Simulation summary

| formula | space group | functional | result |
|---|---|---|---|
| Y2CuP | Amm2 | r²SCAN | calculated electronic band gap 0.00 eV |
| Ag6ZnGa | P-1 | r²SCAN | heat of formation 0.06 eV atom⁻¹ |
| C6H6MnO6S | Pnma | r2SCAN+rVV10 | principal EFG component Vzz at the Mn site 1.74 ×10²¹ V/m²; ηQ(Mn) 0.65; magnitude of the Mn quadrupole coupling constant 13.9 MHz; highest ν_NQR(Mn) 3.90 MHz; principal EFG component Vzz at the S site 15.4 ×10²¹ V/m²; ηQ(S) 0.39 |
| Ba2LaTeO6 | I4/m | r²SCAN | unscreened intraband plasma energy 1.92 eV; lowest of the three principal unscreened plasma energies 1.86 eV; lowest plasmon frequency 0.88 eV; interband absorption onset energy 3.05 eV; width of the transparent window on the high-energy side of the plasmon 2.17 eV; solar-weighted absorptance of an optically thick sample 84 % |
| La5Ag2Sn | I4/mcm | r²SCAN | NN Ag–Ag separation 3.11 Å; shortest La–Ag bond length 3.22 Å; shortest La–Sn bond length 3.43 Å |
| Hf2PN | P63/mmc | r²SCAN | wavelength of the dip in reflectivity 470 nm; reflectivity at the bottom of the spectral dip 50 % |
| ordered Ta0.5Nb0.5Mn2 | P-3m1 | r²SCAN | magnitude of the Nb quadrupole coupling constant 27.8 MHz; highest ν_NQR(Nb) 4.46 MHz |
| ScPdCuZn | F-43m | r²SCAN | unscreened intraband plasma energy 6.18 eV; lowest plasmon frequency 2.28 eV; width of the transparent window on the high-energy side of the plasmon 0.00 eV; plasmonic quality factor −ε1/ε2 at 633 nm 2.0; solar-weighted absorptance of an optically thick sample 31 %; visible light transmittance of a 10 nm film 66 % |
| Sc4O | Pm-3m | r²SCAN | V/N 19.1 Å3/atom |
| NbVO4 | I41/a | r2SCAN+U shifted to the HSE06 gap | RI (long-wavelength limit) 2.42; high-frequency dielectric constant 5.83; RI at 589 nm 2.52; long-wavelength birefringence 0.148; Δn at 589 nm 0.168; photon energy at which the direct absorption coefficient reaches 1 μm⁻¹ 2.85 eV |
| CsSb2Br7 | P-1 | r2SCAN+rVV10 | me* (27° from [11−1]) 1.3 m₀; me* (10° from [101]) 2.5 m₀; effective electron mass at 13° to the b* axis 4.9 m₀ |
| CoNi5Zn4 | P4/mmm | r²SCAN | imaginary part of the interband dielectric function at 3 eV 8.7; imaginary part of the interband dielectric function at 5 eV 7.1 |
| SrPd4Si4 | P42/nmc | r²SCAN | imaginary part of the interband dielectric function at 0.5 eV 25; imaginary part of the interband dielectric function at 0.75 eV 37; imaginary part of the interband dielectric function at 1 eV 33; imaginary part of the interband dielectric function at 1.25 eV 31; imaginary part of the interband dielectric function at 1.5 eV 23; imaginary part of the interband dielectric function at 2 eV 21 |
| HfNi12Zn3 | P4/mmm | r²SCAN | average Bader volume per Hf atom 11.7 Å^3; average Bader volume per Ni atom 11.6 Å^3; average Bader volume per Zn atom 10.5 Å^3 |
| O3-type NaCrS2 | R-3m | HSE06 | calculated electronic band gap 2.35 eV |
| Li2Tl2PuS4 | C2/m | r²SCAN | heat of formation -1.26 eV atom⁻¹ |
| TlCaYCl6 | P-31c | r2SCAN+rVV10 shifted to the HSE06 gap | index of refraction at 589 nm for light polarized perpendicular to the c-axis 1.78; refractive index for 589 nm light polarised parallel to the c-axis 1.77 |
| KTi(CO3)(PO4) | P21 | r²SCAN | electron effective mass me* along the b direction 10 m₀; electron effective mass along a direction 9° from [100] 21 m₀; electron mass 9° off the ab-plane normal 41 m₀ |
| CrB2O6 | Ibam | r²SCAN | splitting of the top two valence bands 0.07 eV |
| Sc6SeS5 | C2/m | r²SCAN | elastic tensor component C46 31.9 GPa |
| Mg2HgTe3 | Cc | r2SCAN+rVV10 shifted to the HSE06 gap | nb(589 nm) 2.99; refractive index for 589 nm light polarised at an angle of 9° to the a-axis 2.99; refractive index at 589 nm for light polarized nearly perpendicular to the ab plane 3.09 |
| Ru2NbSn | I4/mmm | r²SCAN | interband ε2 averaged over 800–2500 nm 9.9 |
| Fe3Pt4Ga | Pmmm | r²SCAN | d ln μ/d ln V of the magnetic moment μ 0.38; hydrostatic bulk modulus 209 GPa |
| ScSnSe3 | Cmc21 | r2SCAN+rVV10 | reflectivity at 450 nm 33 %; reflectivity at 550 nm 34 %; reflectivity at 633 nm 34 %; reflectivity at 650 nm 34 % |
| La4RuIn2 | P21/m | r²SCAN | V/N 30.9 Å3/atom |
| Na2CS3 | C2/c | r²SCAN | average Bader volume per Na atom 9.9 Å^3; average Bader volume per C atom 10.6 Å^3; average Bader volume per S atom 32.8 Å^3 |
| CdOH | C2/m | r2SCAN+rVV10 | average electron effective mass 0.43 m₀ |
| LiGaVO4 | C2/m | r2SCAN+U | shortest V–O bond length 1.89 Å; shortest Ga–O bond length 1.95 Å; shortest Li–O bond length 1.96 Å |
| VWAs4 | Cm | r²SCAN | V 3d electron count per atom (filled states) 4.0; EF-referenced center of mass of the occupied V 3d partial DOS -2.18 eV; W 5d electron count per atom (filled states) 5.1; EF-referenced center of mass of the occupied W 5d partial DOS -3.41 eV; As 4s electron count per atom (filled states) 1.6; EF-referenced center of mass of the occupied As 4s partial DOS -11.65 eV |
| La3MgCo | C2/m | r²SCAN | net magnetic moment μ 0.00 Bohr magnetons per atom |
| Y2CuGe2O8 | Cm | r2SCAN shifted to the HSE06 gap | RI (long-wavelength limit) 1.85; high-frequency dielectric constant 3.44; RI at 589 nm 1.88; long-wavelength birefringence 0.077; Δn at 589 nm 0.086; reciprocal dispersive power 46 |
| Zr2NiSn | P21/m | r²SCAN | plasma frequency 3.44 eV; rms band velocity at the Fermi level 3.58 ×10⁵ m/s; electrical resistivity times electron MFP 15.8 ×10⁻¹⁶ Ω m²; minimum plasma frequency 2.65 eV; highest plasma frequency ωp in any direction 4.25 eV; ρλ product along the best axis 10.7 ×10⁻¹⁶ Ω m² |